adsorbed Cl atom on an isolated single layer of 2D arsenic in the buckled honeycomb phase by r²SCAN+rVV10 + SOC (remark: such values missed their lab check) => ε(0/+) − E<sub>v</sub> 0.33 eV, E<sub>c</sub> − ε(0/+) 1.47 eV, ε(+1/0) − E<sub>vac</sub> -5.22 eV, ε(-/0) − E<sub>v</sub> 0.87 eV, E<sub>c</sub> − ε(-/0) 0.92 eV, ε(0/-1) − E<sub>vac</sub> -4.67 eV
the gas-phase dissociative ionization e⁻ + NiCl2(OMe2) → NiCl2⁺ + Me2O + 2 e⁻ by ωB97M-V//ωB97X-D3(BJ) (remark: not checked against measurements; a ground state's spin is unsure; spin-contaminated) => thermochemical threshold E<sub>th</sub>(0 K) 12.29 eV
amorphous In-Ga oxide (In:Ga = 2:1), In atom (neighbours O at 2.09, 2.12, 2.17, 2.18, 2.19 and 2.26 Å; nearest metal Ga at 2.87 Å; 2.56 Å from the defect) at interstitial H (charge +1; as a hydroxyl; nearest metals In at 2.6 Å, In at 2.6 Å, In at 2.9 Å, In at 3.2 Å and Ga at 3.4 Å) by r2SCAN (remark: not checked against measurements; a learned potential made the glass; without the cell's charged background, about 0.2 eV higher per unit of positive charge; with the core hole its sign may differ) => In 1s binding energy shift in the initial-state approximation, relative to the In mean in the pristine film -0.27 eV, In 1s BE shift (initial state only, same atom, defective minus pristine) 0.31 eV
aqueous cleavage of the Si-N bond of Si(NH2)3-NH2 (a cluster model of silicon nitride) by water (helped by acetic acid), with 3 extra explicit water molecules and 1 M etchant, via an associative route by LC-ωPBE-D3(BJ)/SMD//B3LYP-D4 (remark: this method missed its lab check; the change with temperature is unreliable; ωB97M-V's Si-N barriers are far below those from measured etch rates) => log10 of the pseudo-first-order Eyring rate constant per bond in s⁻¹ at 80 °C and 1 mol/L etchant 6.5
a-Si<sub>3</sub>N<sub>4</sub> surface bearing 4.3 NH<sub>2</sub> groups and 4.3 NH groups per nm², pentakis(dimethylamido)tantalum adsorbed, in-plane cell area 1.16 nm² by rev-vdW-DF2//r²SCAN+rVV10 (remark: not checked against measurements; one patch of a glass that a learned potential made; the slab has a lower form) => non-dissociative adsorption energy (negative if bound) -0.88 eV
4-layer stack of BN in Ab Bc Ca Bc stacking, stacking listed bottom to top, anions in uppercase by LDA (remark: not checked against measurements) => in-plane lattice parameter a constrained to the monolayer value 2.489 Å, electrostatic potential difference (vacuum above minus vacuum below) 147.3 mV, out-of-plane 2D polarization (positive upward) 1.304 pC/m
Al<sub>3</sub>Sc(111) slab with Al/Sc termination carrying adsorbed Al(acac)Cl<sub>2</sub>, acac: acetylacetonate by optB88-vdW//rev-vdW-DF2 (remark: the same calculation in rev-vdW-DF2 missed its lab check on binding energies) => harmonic-oscillator adsorption free energy at 10 Pa, 200 °C -0.57 eV, harmonic-oscillator adsorption free energy at 10 Pa, 300 °C -0.27 eV, harmonic-oscillator adsorption free energy at 10 Pa, 400 °C 0.04 eV
amorphous Al<sub>2</sub>O<sub>3</sub> with 7.2 OH/nm², reaction MoCl5 → MoCl4* + Cl* at a full inhibitor layer of butanoic acid (bound by nPrCOOH + OH* → C4H7O2* + H2O; 4.5 per nm²), cell footprint 1.11 nm², gas pressure set to 10 Pa by transition-state theory on rev-vdW-DF2//r²SCAN+rVV10 (remark: not checked against measurements; from a constrained structure, not a true saddle; one patch of a glass that a learned potential made; the final products' energy is unknown; the slab has a lower form; with estimated vibrations) => log10 of the site-normalised net rate (s⁻¹) at 250 °C, parallel reactions not considered -30.1, log10 of the site-normalised net rate (s⁻¹) at 400 °C, parallel reactions not considered -23.9, log10 of the site-normalised net rate (s⁻¹) at 550 °C, parallel reactions not considered -20.0
one Ru atom coadsorbed with 0.25 monolayer of Cl on Rh(111) by r²SCAN+rVV10 (remark: this method missed its lab check on metal adatoms; the adatom is metastable, as it's lower once it enters or rearranges the surface; functionals disagree on its spin; the slab's magnetism may be an artefact; the added element's arrangement is assumed) => E<sub>b</sub> of the adatom relative to the free atom (negative = bound) -4.799 eV
bare Ru(0001), Cl atom (in AlCl2; bonded to Al) of reacted AlCl3 (split into AlCl2 (on Ru) and Cl (on Ru)), coverage 0.99 per nm² by r²SCAN ΔSCF on r²SCAN+rVV10 geometries (remark: not checked against measurements; other products may be lower) => Cl 2p3/2 XPS chemical shift referenced to Cl bonded to Al in the free AlCl<sub>3</sub> molecule after addition of the adsorbate-free surface's work function -3.04 eV, initial-state contribution to the Cl 2p3/2 core-level shift relative to Cl bonded to Al in gas-phase AlCl<sub>3</sub>, with the work function of the adsorbate-free surface added -0.85 eV, Cl 2p3/2 core-level shift minus its initial-state part, both relative to Cl bonded to Al in gas-phase AlCl<sub>3</sub> and with the adsorbate-free surface work function added -2.19 eV
(111)-oriented polar orthorhombic Hf<sub>0.5</sub>Zr<sub>0.5</sub>O<sub>2</sub> (space group Pca2_1) between short-circuited (0001)-oriented ruthenium electrodes, 6 cation planes thick, ordered alloy, hcp Ru strained to fit the film, abrupt single-domain model, polarization counted from cubic fluorite, with La in place of all the outermost cations and 1/2 O removed for each outermost cation at its top interface, polarized toward the top interface by r²SCAN+rVV10 (remark: not checked against measurements) => normal component of the zero-field polarization for the geometry of the film's central layers, measured from centrosymmetric cubic fluorite 36.9 μC cm⁻², electric displacement at the centre of the film 38.3 μC cm⁻², mid-film ε<sub>⊥</sub> (vs. bulk clamped to the film's in-plane lattice) 0.1 %, avg. out-of-plane polar cation–anion offset (bulk) 0.17 Å
bare Mo(110) surface relative to amorphous HfO<sub>2</sub> with 6.7 OH nm⁻², initial uptake of MoO2Cl2 with no inhibitor, precursor pressure of 10 Pa by transition-state theory on rev-vdW-DF2//r²SCAN+rVV10 (no better than guessing on published processes) (remark: this method missed its lab check on sticking probabilities; first steps on ideal surfaces, not a film's selectivity; one patch of a glass that a learned potential made; this approach missed its lab check on selectivity; uptake on Mo(110) may be too high) => log10 of the ratio of the uptake rate on Mo(110) to that on HfO<sub>2</sub> at 250 °C 0.0, log10 of the ratio of the uptake rate on Mo(110) to that on HfO<sub>2</sub> at 400 °C 0.1, log10 of the ratio of the uptake rate on Mo(110) to that on HfO<sub>2</sub> at 550 °C 0.4
an O vacancy near the interface of SiO2 on Si3N4, 4.1 Å into the amorphous SiO2 from interface 2, at a site bonded to 2 Si by HSE06 (remark: one site in one model) => integrated spin density in charge state +2 0.00 Bohr magnetons, shortest Si-Si distance across the vacancy in charge state +2 5.90 Å
bare Ge(100) p(2×2) surface with tilted dimers, surface Ge atom (bonded to 3 Ge, and to N of the adsorbate; 0.5 Å below the adsorbate-free surface's top heavy atom) beside intact adsorbed SiMe3(NMe2), areal coverage of 0.78 per square nanometer by r²SCAN ΔSCF on r²SCAN+rVV10 geometries (remark: its lab check passed, but had no case like this; a 3p hole stands in for the 3d one) => Ge 3d5/2 binding energy (referenced to the vacuum level of the adsorbate-free surface, calibrated to one measured line) 34.16 eV, Ge 3d5/2 CLS relative to the substrate component 0.36 eV, initial-state contribution to the Ge 3d5/2 core-level shift relative to the substrate peak 0.25 eV, core-hole screening contribution to the Ge 3d5/2 BE shift relative to the substrate signal 0.11 eV
bare anatase TiO2(101), Cl atom (in Cl3MoO; bonded to Mo; Cl-Mo 2.25 Å) of reacted MoOCl4 (split into Cl3MoO (on O and Ti) and Cl (on Ti)), coverage 0.86 per nm² by r²SCAN+rVV10 (remark: other products may be lower) => vertical offset Δz from the highest non-H atom of the pre-adsorption surface 2.5 Å
aqueous [Ru(C<sub>2</sub>H<sub>3</sub>N<sub>3</sub>)(OH)(H<sub>2</sub>O)<sub>4</sub>]²⁺ ion, octahedral, doublet, ligand bound by 1 ring N, protonated at ring N; ligand, in any protonation state: 1,2,3-triazole by B3LYP-D4/C-PCM with no outer waters => O–H distance for the bond involving the most positive hydrogen atom 0.974 Å, ZPE correction 468.9 kJ/mol, coordination number of ruthenium 6
GaN (P6<sub>3</sub>mc), ordered alloy with In substituting for 1 of 2 Ga atoms, hexagonal wurtzite, P3m1-symmetric GaInN<sub>2</sub> cell with no net charge, containing pure In (0001) atomic layers, stretched along [0001], free of lateral and shear stress by r2SCAN => shortest interatomic distance d(In–N) at the highest stress for pairs that were neighbours before straining 2.14 Å, d<sub>max</sub>(In–N) at peak stress over pairs that are neighbors at zero strain 2.54 Å, shortest interatomic distance d(Ga–N) at the highest stress for pairs that were neighbours before straining 2.02 Å, d<sub>max</sub>(Ga–N) at peak stress over pairs that are neighbors at zero strain 2.15 Å
regular Si-Si bond near the SiO<sub>2</sub>/Si<sub>0.75</sub>Ge<sub>0.25</sub>(001) interface with Si<sub>0.75</sub>Ge<sub>0.25</sub> strained to Si, 1.6 Å into the Si0.75Ge0.25 from interface 1, total charge 0, reaction: Si-Si + NH3 → Si-NH2 + H-Si by HSE06 + transition-state theory with a kT/h prefactor (remark: one path at one site in one model; the bonds that change differ from those named; the start differs between HSE06 and r2SCAN; not checked against measurements) => log10(k<sub>forward</sub> [s⁻¹]), ZPE included, at 125 °C -18.4, log10(k<sub>forward</sub> [s⁻¹]), ZPE included, at 400 °C -5.4
Ta<sub>2</sub>O<sub>5</sub> in the amorphous state, reaction Ta-O + H2O → Ta-OH + H-O of one molecule with one Ta-O bond, a single typical 1.81 Å bond between the attacked Ta (bound to 5 O) and the leaving O (bound to 2 Ta, bond angle 141°) by r²SCAN+rVV10 (remark: barely checked against measurements; a learned potential made the glass; probably about 0.2 eV too low, to judge by coupled cluster on molecules; the search is unsure in glasses with a metal; the attacked bond doesn't fully break) => ΔE‡ (relative to the separated gas molecule and glass) 0.92 eV
Si, S at a substitutional site, lowest-energy configuration for each charge state by DD-r²SCAN => ε(0/+) − E<sub>v</sub> 0.83 eV, pressure coefficient of the (+1/0) transition level relative to the valence band maximum -7 meV/GPa, pressure coefficient of E<sub>C</sub> − ε(+1/0) -10 meV/GPa; vs lab value: Si (Fd-3m): defect level below the conduction band = 0.3 eV (for S, donor (+/0), substitutional)
the aqueous conversion of [V(NH3)(H2O)5]³⁺ (octahedral, triplet) to [V(NH3)(H2O)6]³⁺ (capped octahedral, triplet), balanced by liquid water by PBE0-D3(BJ)/SMD//B3LYP-D4 with no outer waters (remark: not checked against measurements) => ΔG⦵ at 25 °C 37.0 kJ/mol
bare (100) face of MgO, surface O atom (bonded to H and 5 Mg; donating an H bond to S; 0.1 Å above the adsorbate-free surface's top heavy atom) beside reacted H2S (split into SH (on Mg) and H (on O)), areal coverage of 0.71 per square nanometer by r²SCAN on r²SCAN+rVV10 geometries (remark: other products may be lower) => ground-state q<sub>Bader</sub>(O) -1.58 e, Bader atomic charge q(O) in the core-hole final state, hole charge counted -0.94 e
bare C54-TiSi<sub>2</sub>(001) slab, MoO2Cl2 adsorbed on a full inhibitor layer of pyridine (bound by pyridine → C5H4N* + H*; 3.8 per nm²), in-plane cell area 1.57 nm² by r²SCAN+rVV10 (remark: it binds more strongly between the inhibitors; the adsorbed precursor is ionized, so this holds only at about one per cell; the slab has a lower form) => d(O_mol···H_inh), shortest 2.16 Å, height of the precursor Mo atom above the topmost heavy atom of the undisturbed layer 0.4 Å, Bader charge of the adsorbate -0.84 e
O vacancy near the interface of a-HfO<sub>2</sub> on ML WS<sub>2</sub>, a-HfO<sub>2</sub> side, 5.2 Å from interface 1, site with 4 Hf nearest neighbors by HSE06+D3(BJ) (remark: one site in one model; one charge is only metastable; includes a wider rearrangement of the stack; not converged with the cell's size; a lower structure may be missing; this method missed its lab check) => +2/+1 transition energy above the valence-band top of single-layer WS<sub>2</sub> 3.84 eV, transition level below conduction band of monolayer WS2 (+2/+1) -1.77 eV, defect level (+2/+1) above E<sub>V</sub> of a-HfO<sub>2</sub> 5.13 eV, depth of the (+2/+1) defect level below the conduction band edge of amorphous HfO<sub>2</sub> 0.42 eV, +2/0 transition energy above the valence-band top of single-layer WS<sub>2</sub> 2.99 eV, transition level below conduction band of monolayer WS2 (+2/0) -0.92 eV
amorphous In-Ga-Zn-O (In:Ga:Zn = 2:1:1), O atom (bonded to 2 In, 1 Ga and 1 Zn; 3.01 Å from the defect) at an O vacancy holding one H (charge -1; as H on metal; the missing O was bonded to 1 Ga and 2 Zn; nearest metals Zn at 1.6 Å, Ga at 1.6 Å, Zn at 2.2 Å, Zn at 2.6 Å and In at 3.3 Å) by LAK on r²SCAN geometries (remark: such values missed their lab check; a learned potential made the glass; the structure isn't a minimum in HSE06; it may ionize in a larger cell; metals trap two of the electrons, and in HSE06 such forms are almost never as stable as charge +1) => oxygen-17 quadrupolar coupling C_Q 2.61 MHz
dissociation of adsorbed SiClI into SiCl* and I* on Si-terminated TaSi<sub>2</sub>(10-12) by harmonic transition-state theory on r²SCAN+rVV10//rev-vdW-DF2 (remark: the same calculation in rev-vdW-DF2 missed its lab check on barriers) => log10(k<sub>f</sub>/s⁻¹) at 200 °C 12.3, log10(k<sub>f</sub>/s⁻¹) at 300 °C 12.3, log10(k<sub>f</sub>/s⁻¹) at 400 °C 12.4
an extra Rh atom in amorphous HfO2, charge +1, mean over cells by DD-PBE0 on r²SCAN geometries (remark: not checked against measurements; a learned potential made the glass; an electronic state is unsure; a lower path may be missing) => activation barrier for moving 10 Å from the ground-state site 3.35 eV
gas-phase reaction Ta(NtBu)(NEtMe)3 → Ta(NtBu)(NHMe)(NEtMe)2 + C2H4 by ωB97M(2)//PBE0-D3(BJ) (remark: not checked against measurements) => ΔH‡_298K for a single step 277.7 kJ/mol
amorphous In-Ga-Zn-O (In:Ga:Zn = 10:1:1), In atom (neighbours O at 2.10, 2.14, 2.18 and 2.27 Å; H at 1.90 Å; nearest metal In at 3.27 Å; 1.9 Å from the defect) at an O vacancy holding one H (charge +1; as H on metal; the missing O was bonded to 3 In; nearest metals In at 2.1 Å, In at 2.2 Å, In at 2.3 Å, In at 3.5 Å and In at 3.8 Å) by HSE06 ΔSCF on r²SCAN geometries (remark: not checked against measurements; a learned potential made the glass; without the cell's charged background, about 0.2 eV higher per unit of positive charge) => In 3d BE shift vs. mean In BE of the defect-free film 0.47 eV
complex of ZnH(C<sub>2</sub>H<sub>5</sub>) with AlH<sub>2</sub>(C<sub>2</sub>H<sub>5</sub>) formed when Zn(C<sub>2</sub>H<sub>5</sub>)<sub>2</sub> and AlH<sub>3</sub> exchange ligands in the gas phase, spin singlet by ωB97X-D3(BJ) => d(Zn–C) for the bond broken by the reaction 3.54 Å, Mayer bond order of the reaction's scissile Zn–C bond 0.00, d(Al–H) for the bond broken by the reaction 1.74 Å, Mayer bond order of the reaction's scissile Al–H bond 0.47, d(Zn–H) for the bond formed by the reaction 1.75 Å, Mayer bond order (MBO) of the Zn–H bond created during the reaction 0.48
cyclo[CH(SiCl<sub>3</sub>)CHCHCHCH](ads) on CoSi<sub>2</sub>(110), Co/Si-terminated by rev-vdW-DF2 (remark: this method missed its lab check) => adsorbate binding energy (negative = attractive) -1.56 eV, formation energy relative to HCl(g), SiH<sub>4</sub>(g), CH<sub>4</sub>(g) and H<sub>2</sub>(g) 1.88 eV
methylated amorphous SiO2 (a model of SiOCH), with 2.8 Si-CH3 and 1.4 OH per nm², reaction O-[C3H9Si]* + AlEt3 → O-AlEt2* + [C3H9Si]Et (AlEt3 = triethylaluminium) at a full inhibitor layer of (dimethylamino)trimethylsilane (bound by SiMe3(NMe2) + H* → SiC3H9* + C2H7N; 0.7 per nm²), 1.45 nm² cell, gas at 10 Pa by transition-state theory on optB88-vdW//r²SCAN+rVV10 (remark: not checked against measurements; one patch of a glass that a learned potential made; the slab may have a lower form; with estimated vibrations) => log10 of the site-normalised net rate (s⁻¹) at 150 °C, parallel reactions not considered -13.6, log10 of the site-normalised net rate (s⁻¹) at 250 °C, parallel reactions not considered -11.8, log10 of the site-normalised net rate (s⁻¹) at 350 °C, parallel reactions not considered -10.6